First-principles data

## R-3m Sr3V2O8(0001) on Pm-3m BaSnO3(100)
r²SCAN+rVV10 results
work of interfacial separation: 1.34 J m-2
shortest interatomic distance across the interface: 2.07 Å
interface dipole barrier: -2.27 eV

## rhombohedral RbTmO₂(101̄4)/rhombohedral Ba₃W₂O₉(011̄2) stack
r²SCAN+rVV10 with HSE06 band edges results
remark: 4f levels left out
valence-band edge of RbTmO₂ above that of Ba₃W₂O₉: 1.71 eV
conduction-band edge of RbTmO₂ above that of Ba₃W₂O₉: 1.90 eV

## cubic RuAl(100)/rhombohedral CuFeO₂(011̄2) stack
r²SCAN+rVV10 results
remark: this method failed a lab check: work of separation
work of interfacial separation: 2.75 J m-2

## 1L-PdSe₂/1L-WTe₂
HSE06 with r²SCAN's spin-orbit shift results
calculated band gap of WTe₂: 1.14 eV
calculated band gap of PdSe₂: 2.25 eV